First-principles data

Task: estimate the r2SCAN result for La$_{2}$I$_{3}$Cl$_{3}$ (P$\bar{6}$, no. 174) (gap: HSE06, wavelength: 589, thickness: 500).
Answer: computed Kane energy at the minimum direct band gap 0.34 eV